r²SCAN+rVV10 gives the O2Sc2Te(10-10) surface (P63/mmc) a surface energy of 0.7 J/m2. r²SCAN gives the CaMnO6YZr(11-1) surface (Cc) a surface energy of 1.3 J/m2. r²SCAN gives the FeNi(011) surface (Pmma) a surface energy of 2.3 J/m2. r²SCAN gives the O3SrZr(001) surface (Pnma) a surface energy of 1.3 J/m2. r²SCAN predicts that the rock-salt CTa(100) surface (Fm-3m) has a surface energy of 1.7 J/m2. Experiment gives CTa (phase not stated) a mean surface energy of 1.29 J/m² (1373 K). r²SCAN predicts that the (001) surface of Mn3Ni24Ge5 (P4/mmm) has a surface energy of 2.2 J/m2. r²SCAN predicts that the (10-13) surface of FeRu3 (P63/mmc) has a surface energy of 2.8 J/m2. r²SCAN predicts that the Be5Fe5GaSi4(001) surface (I4) (ISPIN = 1) has a surface energy of 1.9 J/m2. r²SCAN predicts that the AlBaNaO6W(102) surface (P4/nmm) has a surface energy of 1.0 J/m2. r²SCAN predicts that the Co2FeMn(331) surface (Fm-3m) has a surface energy of 2.8 J/m2. r²SCAN+U predicts that the (010) surface of MgNiMnO4 (Cmmm) has a surface energy of 1.2 J/m2. r²SCAN+rVV10 predicts that the La3Sb13Te3Th9(12-32) surface (R3) has a surface energy of 1.1 J/m2. r²SCAN gives the GaLiS2(010) surface (Pca21) a surface energy of 0.5 J/m2. r²SCAN+U predicts that the (2-1-12) surface of MnFeRuO6 (P312) has a surface energy of 1.2 J/m2. r²SCAN gives the GeMn(10-10) surface (P6/mmm) a surface energy of 1.4 J/m2. r²SCAN predicts that the GeNi9(0001) surface (R-3m) has a surface energy of 1.6 J/m2. r²SCAN gives the N3NaSi2(010) surface (Cmc21) a surface energy of 1.9 J/m2. PBEsol gives the (001) surface of Hf3Co2Pd13Sn2 (C2/m) a surface energy of 1.6 J/m2. r²SCAN gives the GeLa3Pd3(001) surface (Imm2) a surface energy of 0.7 J/m2. r²SCAN+rVV10 gives the spinel FeO4V2(110) surface a surface energy of 1.6 J/m2. r²SCAN+rVV10 predicts that the AgCsMoS4(10-1) surface (P2) has a surface energy of 0.2 J/m2. r²SCAN gives the BCsI4(211) surface (Pnma) a surface energy of 0.1 J/m2. r²SCAN predicts that the AlO3Y(100) surface (Pnma) has a surface energy of 1.7 J/m2. r²SCAN gives the MnPdZn(103) surface (P4/mmm) a surface energy of 1.4 J/m2. r²SCAN gives the N3TaZr(110) surface (Pnma) a surface energy of 0.8 J/m2. PBEsol predicts that the OZr3(10-12) surface (P6222) has a surface energy of 1.9 J/m2. r²SCAN predicts that the AlFe3Ni24Si4(111) surface (Pm-3m) has a surface energy of 2.1 J/m2. r²SCAN gives the (11-20) surface of NiAs-type IrSn (P63/mmc) a surface energy of 1.6 J/m2. r²SCAN+U predicts that the Li3Mg2Ni2O8Ru(201) surface (Cmm2) (remark: may be polar) has a surface energy of 1.3 J/m2. r²SCAN+rVV10 gives the MgO4S(112) surface (Cmcm) a surface energy of 0.6 J/m2. r²SCAN+rVV10 predicts that the (20-1) surface of C9S (C2/m) has a surface energy of 0.2 J/m2. r²SCAN gives the (210) surface of Sr2NiO4 (Fd-3m) (remark: perhaps lowered by a distortion) a surface energy of 0.2 J/m2.